Calculated properties

tantalum ruthenium nitride Ta2RuN3 (space group No. 189), (10-10) facet, t_film = 13.3 Å
functional: DFT-PBEsol
density of electronic states g(E) within roughly 0.2 eV on either side of the Fermi level: 0.630 states/eV per atom

Y3GeTe2 (space group No. 12), (010) facet, t_film = 12.7 Å
functional: DFT-r2SCAN
density of electronic states g(E) within roughly 0.2 eV on either side of the Fermi level: 0.507 states/eV per atom

intermetallic DyAg2In (space group No. 225), (110) facet, t_film = 4.9 Å
functional: DFT-r2SCAN
remark: doubtful
density of electronic states g(E) within roughly 0.2 eV on either side of the Fermi level: 0.922 states/eV per atom

gold silicide Au4Si (space group No. 20)
functional: DFT-PBEsol
density of electronic states g(E) within roughly 0.2 eV on either side of the Fermi level: 0.115 states/eV per atom

ordered Mg0.6Zn0.4 (space group No. 71)
functional: DFT (LDA)
density of electronic states g(E) within roughly 0.2 eV on either side of the Fermi level: 0.308 states/eV per atom
shear modulus (VRH average): 30.91 GPa
Young's modulus (Voigt–Reuss–Hill average): 78.23 GPa
Poisson's ratio (Voigt–Reuss–Hill average): 0.266
polycrystalline longitudinal sound velocity: 5.091 km/s
transverse elastic wave velocity in the polycrystal: 2.877 km/s

intermetallic Ta3Mo (space group No. 71), (010) facet, t_film = 6.9 Å
functional: DFT-PBEsol
remark: doubtful
density of electronic states g(E) within roughly 0.2 eV on either side of the Fermi level: 1.181 states/eV per atom

scandium carbide Sc2C (space group No. 164), (10-10) facet, t_film = 14.2 Å
functional: DFT (LDA)
density of electronic states g(E) within roughly 0.2 eV on either side of the Fermi level: 1.020 states/eV per atom

intermetallic Fe5PtPdNi3 (space group No. 99), (110) facet, t_film = 3.7 Å
functional: DFT-r2SCAN
density of electronic states g(E) within roughly 0.2 eV on either side of the Fermi level: 0.916 states/eV per atom
spin polarization near the Fermi level: -70.55 %
maximum site-projected spin moment: 3.285 μ_B

Sc4TiO4Se4 (space group No. 12), (100) facet, t_film = 19.7 Å
functional: vdW-DF-C09
density of electronic states g(E) within roughly 0.2 eV on either side of the Fermi level: 0.114 states/eV per atom

Y5PtAu4 (space group P4/mmm), (101) surface, 10.4 Å film
functional: HSE12s
density of electronic states g(E) within roughly 0.2 eV on either side of the Fermi level: 0.525 states/eV per atom

intermetallic Sc2Pd2Ag (space group No. 127), (100) facet, t_film = 7.3 Å
functional: DFT-HSE06
remark: doubtful
density of electronic states g(E) within roughly 0.2 eV on either side of the Fermi level: 0.839 states/eV per atom

intermetallic CaPtCuGa2 (space group No. 129), (100) facet, t_film = 8.5 Å
functional: SG4
remark: doubtful: the cells may differ in a second way, such as a distortion that only some of them made, so their differences needn't come from the stated change
density of electronic states g(E) within roughly 0.2 eV on either side of the Fermi level: 0.478 states/eV per atom

intermetallic TiPdNiGa (space group No. 216), (110) facet, t_film = 6.4 Å
functional: vdW-DF-cx
density of electronic states g(E) within roughly 0.2 eV on either side of the Fermi level: 0.683 states/eV per atom

intermetallic NiAgCu2 (space group No. 166), (11-20) facet, t_film = 3.9 Å
functional: DFT-PBEsol
density of electronic states g(E) within roughly 0.2 eV on either side of the Fermi level: 0.657 states/eV per atom
spin polarization near the Fermi level: -41.04 %
maximum site-projected spin moment: 0.586 μ_B

Ir6Zn5Ge (space group Cmmm), (010) surface, 12.7 Å film
functional: DFT-r2SCAN
density of electronic states g(E) within roughly 0.2 eV on either side of the Fermi level: 0.486 states/eV per atom

Ti5Pd (space group P4/mmm), (110) surface, 8.2 Å film
functional: MS1
density of electronic states g(E) within roughly 0.2 eV on either side of the Fermi level: 0.978 states/eV per atom

vanadium telluride VTe5 (space group No. 63), sheet, thickness 1 layer
functional: HSE06+D3(BJ)
density of electronic states g(E) within roughly 0.2 eV on either side of the Fermi level: 0.126 states/eV per atom
maximum site-projected spin moment: 1.826 μ_B

TiTaW (space group P3m1), (11-20) surface, 4.5 Å film
functional: r2SCAN+D3(BJ)
density of electronic states g(E) within roughly 0.2 eV on either side of the Fermi level: 1.501 states/eV per atom

intermetallic IrRh4In5 (space group No. 123), (101) facet, t_film = 12.2 Å
functional: DFT-PBEsol
density of electronic states g(E) within roughly 0.2 eV on either side of the Fermi level: 0.501 states/eV per atom

SrPd2Si2 (space group I4/mmm), (100) surface, 4.3 Å film
functional: HSEsol
remark: doubtful
density of electronic states g(E) within roughly 0.2 eV on either side of the Fermi level: 0.498 states/eV per atom

intermetallic AgZn4 (space group No. 139), (101) facet, t_film = 8.2 Å
functional: DFT-r2SCAN
density of electronic states g(E) within roughly 0.2 eV on either side of the Fermi level: 0.347 states/eV per atom

calcium sulfide Ca4S3 (space group No. 166), (10-11) facet, t_film = 10.2 Å
functional: N12
density of electronic states g(E) within roughly 0.2 eV on either side of the Fermi level: 0.367 states/eV per atom

Sn2Si7C (space group No. 160)
functional: SOGGA
density of electronic states g(E) within roughly 0.2 eV on either side of the Fermi level: 0.118 states/eV per atom

titanium iridium germanide TiIrGe (space group No. 187), (11-20) facet, t_film = 6.4 Å
functional: v2-sregTM
density of electronic states g(E) within roughly 0.2 eV on either side of the Fermi level: 0.839 states/eV per atom

intermetallic Ca4Ag2InGa (space group No. 166), (11-20) facet, t_film = 10.4 Å
functional: DFT-HSE06
density of electronic states g(E) within roughly 0.2 eV on either side of the Fermi level: 0.556 states/eV per atom

intermetallic MgRh2Bi4 (space group No. 166), (10-11) facet, t_film = 3.9 Å
functional: DFT-r2SCAN
density of electronic states g(E) within roughly 0.2 eV on either side of the Fermi level: 0.799 states/eV per atom

intermetallic Mg3ZnAl3 (space group No. 176), (0001) facet, t_film = 11.7 Å
functional: vdW-DF2
density of electronic states g(E) within roughly 0.2 eV on either side of the Fermi level: 0.372 states/eV per atom

PdAu3In3Sn3 (space group P3m1)
functional: DFT-r2SCAN
density of electronic states g(E) within roughly 0.2 eV on either side of the Fermi level: 0.334 states/eV per atom

platinum zinc aluminum silicide Pt2Zn4AlSi, (11-20) film, thickness ≈ 10 Å, indices referred to the ordered cell, Pd substituted for the outermost Pt
functional: SOGGA
remark: doubtful
density of electronic states g(E) within roughly 0.2 eV on either side of the Fermi level: 0.317 states/eV per atom

yttrium gallium nitride Y4Ga2N (space group No. 139), (001) facet, t_film = 7.4 Å
functional: DFT (LDA)
density of electronic states g(E) within roughly 0.2 eV on either side of the Fermi level: 0.616 states/eV per atom

intermetallic Ti2NbIn (space group No. 63), (001) facet, t_film = 7.1 Å
functional: r2SCAN+SOC
density of electronic states g(E) within roughly 0.2 eV on either side of the Fermi level: 1.377 states/eV per atom

Zr3Co2Ga4 (space group C2/m), (110) surface, 14.9 Å film
functional: DFT (LDA)
density of electronic states g(E) within roughly 0.2 eV on either side of the Fermi level: 0.699 states/eV per atom